According to DFT-r2SCAN, LaCo₂B₂(101) surface in I4/mmm (half a plane of La termination above Co) has an outer atoms move out from slab middle (La) of -0.16 Å.
According to DFT-r2SCAN, BaSr₂GaO₄F(112) surface in I4/mcm (half a plane of Ba₂Sr₂O₂ termination above 2 O) has an outer atoms move out from slab middle (Ba) of -0.28 Å, an outer atoms move out from slab middle (Sr) of -0.19 Å and an outer atoms move out from slab middle (O) of -0.15 Å.
At the DFT-r2SCAN level, TaCoP(001) surface in Pnma (Co termination above P) shows an outer atoms move out from slab middle (Co) of -0.13 Å.
According to DFT-r2SCAN, Bi₆Cr₂O₁₅(010) surface in Ccc2 (O termination above Bi) has an outer atoms move out from slab middle (O) of 0.06 Å.
At the r2SCAN+rVV10 level, GaS₂(010) surface in P-1 (S termination above S and 2 Ga) shows an outer atoms move out from slab middle (S) of 0.03 Å.
According to r2SCAN+rVV10, Cd₂Sn₂As₃P(001) surface in C2 (half a plane of As termination above Cd) has an outer atoms move out from slab middle (As) of -0.28 Å.
At the DFT-r2SCAN level, the (110) surface of Mg2Ir5GeB2 in P4/mbm (ending in half a plane of Ge over MgIr2) shows an outer atoms move out from slab middle (Ge) of -0.16 Å.
According to r2SCAN+rVV10, La₅Al₄Br₄(105) surface in I4/mcm (Br termination above Br (out of AlBr), La (out of La₃Al₂), La, AlBr, Br, La₂Al₂ (out of La₃Al₂), Br, La, AlBr, Al (out of AlBr), La and La₃Al₂) has an outer atoms move out from slab middle (Br) of -0.32 Å.
At the DFT-r2SCAN level, the (111) face of Li₄GeO₄ (lithium orthogermanate) in Cmcm (O termination above Li and 2 Li) shows an outer atoms move out from slab middle (O) of 0.02 Å.
According to DFT-r2SCAN, the (131) face of GaSbO₄ (gallium antimonate) in Cmmm (O termination above O and GaSb) has an outer atoms move out from slab middle (O) of 0.10 Å.
According to DFT-r2SCAN, the (101) face of CaN₂ (calcium diazenide) in I4/mmm (half a plane of N termination above half a plane of N and Ca) has an outer atoms move out from slab middle (N) of -0.22 Å.
At the r2SCAN+U level, the (110) surface of V(PO4)F in C2/c (ending in half a plane of V over O) shows an outer atoms move out from slab middle (V) of -1.65 Å.
At the r2SCAN+rVV10 level, the (110) surface of Al2SbAs in I-42d (ending in Al over SbAs) shows an outer atoms move out from slab middle (Al) of -0.55 Å.
At the r2SCAN+rVV10 level, Na₄Ge₂Se₅(100) surface in P-1 (half a plane of Na termination above Se and Na) shows an outer atoms move out from slab middle (Na) of -0.44 Å.
According to r2SCAN+U, PbFe₂(AsO₄)₂(OH)₂(20-1) surface in C2/m (half a plane of PbFe₂ termination above 2 O) has an outer atoms move out from slab middle (Pb) of -0.42 Å.
According to DFT-r2SCAN, CoRh₂Se₄(100) surface in C2/m (half a plane of Co termination above 2 Se) has an outer atoms move out from slab middle (Co) of -0.33 Å.